When the vacancy-silicon pair (Vac(Ga)–Si(Ga)) in zinc blende gallium(III) phosphide (#216) (charge 0, Cs symmetry, local vibrational mode: the 4th highest of 4, mostly of atoms other than the defect's Si, in a phonon gap) is calculated with r2SCAN (remark: its lab check passed, but had no case like this; the ground state's spin is unsure; a nearby empty level may soften the modes too much), the mode frequency (harmonic) is 276 1/cm and the harmonic wavenumber for ²⁸Si → ³⁰Si isotopic substitution at the Si atom of the defect is 275 1/cm.
We ran PBEsol on the band of the bend of OH bonded to Si (mixed with the Si-O stretch of OH bonded to Si; motion of the slab's own bonds; the lower in wavenumber of 2 such; one mode per cell) at the reacting site before the step O-SiMe3* + ZrCl4 → O-ZrCl3* + SiMe3Cl (earlier: SiMe3(NMe2) binds at O-H and loses NMe2 as HNMe2) on α-cristobalite SiO2(101) surface with 4.9 single silanol groups per nm² (cell area 1.6 nm²) (remark: such values missed their lab check in r2SCAN+rVV10) and found that its harmonic normal-mode frequency is 874 1/cm.
We ran r2SCAN on the vacancy-nitrogen pair (Vac(Sc)–N(O)) in cubic scandium(III) oxide (charge -3, C1 symmetry, further mode above the host's phonon bands: the highest of 2 calculated, largest on an O with 3 Sc as neighbours) (remark: the defect has a further local mode, which wasn't calculated) and found that its mode frequency (harmonic) is 5504 1/cm.
When the vacancy-nitrogen pair (Vac(P)–N(P)) in ZB indium(III) phosphide (charge -1, C1 symmetry, local vibrational mode: the 3rd highest of 3) is calculated with HSE06 at r2SCAN's lattice, the vibrational wavenumber in the harmonic approximation using a cell with 64 sites and a single k point is 397 1/cm.
When the band of the Al-C stretch of CH3 bonded to Al (one mode per cell) at the reacting site after the step AlMe2(OiPr) → AlMe(OiPr)* + Me* on bare Ru(0001) surface (cell area 1.0 nm²) is calculated with r2SCAN+rVV10 (remark: such values missed their lab check in r2SCAN+rVV10; the product may have lower forms), the harmonic normal-mode frequency is 648 1/cm and the harmonic wavenumber ν̃ of the deuterated analogue (D instead of H) is 608 1/cm.
We ran r2SCAN on the sulfur-magnesium pair (S(O)–Mg(Hf)) in monoclinic hafnium dioxide (#14) (charge +2, at a 3-fold site of O, C1 symmetry, local vibrational mode: the highest of 2, mainly a stretch of O-S) (remark: its lab check passed, but had no case like this) and found that its mode frequency (harmonic) is 930 1/cm, its harmonic vibrational wavenumber after ³²S → ³⁴S isotopic substitution at the S atom of the defect is 923 1/cm and its harmonic vibrational frequency with ¹⁸O substituted for ¹⁶O at an O site 1.57 Å from the defect S atom is 895 1/cm.
We ran PBEsol on the band of the symmetric N-C stretch of CH2 bonded to C and N (mixed with the C-C stretch of CH3 bonded to C; rock of CH3 bonded to C; the higher in wavenumber of 2 such; one mode per cell) at the reacting site before the step O-SiH2(NEt2)* + H2O → O-SiH2(OH)* + HNEt2 (earlier: SiH2(NEt2)2 binds at O-H and loses NEt2 as HNEt2) on amorphous InGaZnO4 with 6.9 OH per nm² (1.2 nm² cell) (remark: such values missed their lab check in r2SCAN+rVV10; one small patch, and a learned potential made the glass) and found that its harmonic normal-mode frequency is 1016 1/cm.
We ran rev-vdW-DF2 on the band of the Ge-O stretch of O bonded to Ge and Mo (one mode per cell) at the reacting site before the step MoO2Cl* → MoO2* + Cl* (earlier: MoO2Cl2 dissociates at its bond to Cl) on bare buckled-dimer Ge(100)-p(2×2) surface (cell area 1.3 nm²) and found that its harmonic normal-mode frequency is 448 1/cm.
When the silicon-magnesium pair (Si(C)–Mg(Si)) in 4H-carborundum (4H polytype, charge +3, Cs symmetry, local vibrational mode: the 2nd highest of 4, mostly of atoms other than the defect's Si, in a phonon gap) is calculated with HSE06 at r2SCAN's lattice (remark: its lab check passed, but had no case like this), the mode frequency (harmonic) is 684 1/cm.
When a vacancy of Ga next to interstitial H in zinc-blende GaSb (F-43m) (charge -2, C3v symmetry, local vibrational mode: the highest of 2, mainly a stretch of Sb-H) is calculated with RPBE at r2SCAN's lattice, the vibrational wavenumber in the harmonic approximation using a cell with 64 sites and a single k point is 1753 1/cm.
When the silicon-silicon pair (Si(Hf)–Si(Hf)) in hafnon (hafnium orthosilicate) (charge +2, C1 symmetry, local vibrational mode: the 3rd highest of 4 found about its light atoms, in a phonon gap) is calculated with HSE06 at r2SCAN's lattice (remark: its lab check passed, but had no case like this; further local modes may be missing), the mode frequency (harmonic) is 746 1/cm.
We ran rev-vdW-DF2 on the band of the O-H stretch of weakly hydrogen-bonded OH bonded to three La (the lower in wavenumber of 2 such; one mode per cell) at the reacting site after the step O-HfCl3* + H2O → O-HfCl2(OH)* + HCl (earlier: HfCl4 binds at O-H and loses Cl as HCl) on La2O3(0001) (hexagonal, hydroxylated, 10.0 OH/nm²) (cell area 1.2 nm²) (remark: such values missed their lab check in r2SCAN+rVV10; one of several forms of this termination; the product may have lower forms) and found that its harmonic normal-mode frequency is 3508 1/cm.
When the band of the skeletal bend at CH bonded to two C and Ru (the higher in wavenumber of 2 such; one mode per cell) at the reacting site after the step Ru(EtCp)2 → C14H17Ru* + H* (Ru(EtCp)2 dissociates at a C-H bond of an ethyl's CH3) on bare Ir(111) surface (cell area 1.0 nm²) is calculated with rev-vdW-DF2 (remark: such values missed their lab check in r2SCAN+rVV10; the product may have lower forms), the harmonic normal-mode frequency is 886 1/cm.
We ran RPBE at r2SCAN's lattice on the vacancy-boron pair (Vac(Ga)–B(Ga)) in zinc blende gallium(III) arsenide (charge -1, Cs symmetry, local vibrational mode: the highest of 3, mainly a stretch of As-B) and found that its vibrational wavenumber in the harmonic approximation using a cell with 64 sites and a single k point is 520 1/cm.
When the band of the Hf-O stretch of O bonded to Hf and Si (mixed with the Si-O stretch of O bonded to Hf and Si; motion of the slab's own bonds; one mode per cell) at the reacting site after the step O-H* + HfCl4 → O-HfCl3* + HCl on Si0.5Ge0.5(100) in which the dimer Si carries OH and the dimer Ge carries H, alternating sides along the row (cell area 1.2 nm²) is calculated with r2SCAN+rVV10 (remark: one random arrangement of the alloy; the product may have lower forms), the harmonic normal-mode frequency is 458 1/cm and the harmonic wavenumber ν̃ of the deuterated analogue (D instead of H) is 473 1/cm.
When the band of the Ge-H stretch of GeH bonded to three Si (one mode per cell) at the reacting site before the step Cl* + H* → HCl(g) (at an adatom and the nearest rest atom (Si-Cl and Ge-H)) on otherwise clean Si(111)-2×2 with adatoms (cell area 1.5 nm²) is calculated with r2SCAN+rVV10, the harmonic normal-mode frequency is 2072 1/cm, the 0→1 transition wavenumber (Morse oscillator estimate) is 1994 1/cm and the harmonic wavenumber ν̃ of the deuterated analogue (D instead of H) is 1475 1/cm.